Calculated properties

[r2SCAN meta-GGA] Al in P-3m1, nonmagnetic calculation: density = 2.37 g/cm³, cohesive energy = 3.49 eV/atom, states at Fermi level = 0.343 per eV per atom; vs expt.: Al (Fm-3m): density 2.698 g/cm³ (at STP); Al (fcc, Fm-3m): cohesive energy 3.39 eV per atom